Simulation summary

1. the reaction Ru(C2H5)F4* + H* → RuF4* + C2H6* on Al-terminated RuAl(100): r²SCAN+rVV10//rev-vdW-DF2 (remark: the same calculation in rev-vdW-DF2 missed its lab check; the saddle is only one stage's, and another may be higher; a much lower path may exist; DFT didn't follow the whole path) activation energy relative to the separately adsorbed reactants 1.18 eV
2. Ta–O bond cleavage in TaO(OH)₂-OTaO(OH)₂ (a cluster model of Ta₂O₅) by HBr in aqueous solution, 1 M pre-complexed etchant, +3 explicit H2O, new metal-ligand bond forms first: r²SCAN-D4/SMD//B3LYP-D4 (remark: this method missed its lab check; includes the metal's uptake of water; the metal may hold too few waters; forms with a further bridge, which can be much lower, were left out) G(reactant complex) − G(separated reactants) at 25 °C -82.5 kJ/mol, first transition-state free energy referenced to the reactants at infinite separation (tantalum–bromine bond formation, 25 °C) -36.0 kJ/mol, Gibbs free energy change from the separated reactants to the bond-intact intermediate bearing a new non-water ligand on the metal center at 25 °C -64.6 kJ/mol, relative free energy of TS2 at 25 °C (Ta-O cleavage, separated reactants taken as zero) -30.4 kJ/mol, ΔG_PC relative to isolated reactants (T = 25 °C) -46.8 kJ/mol
3. adsorbed copper cluster of 5 atoms on single-layer MoS₂, unreacted with the surface: PBEsol (remark: the same calculation in r2SCAN+rVV10 missed its lab check) energy of the heaped or upright form less the flat-lying form 0.00 eV
4. fluorinated monoclinic HfO₂(1̄11) surface at a F coverage of 18.3 nm⁻², ligand transfer F* + SiCl4 → Cl* + SiFCl3, which hands Cl to a top Hf atom (originally bonded to 5 F and 3 O), simulation cell with a 1.31 nm² cross-section parallel to the surface: ωB97M-V//r²SCAN+rVV10 (remark: r2SCAN+rVV10 missed its lab check on barriers; other bonds change too; the product has a lower form; the starting site has a lower form; the surface is metastable, as it has a lower form) overall activation barrier including product desorption (maximum energy increase from any state to a subsequent one) 1.20 eV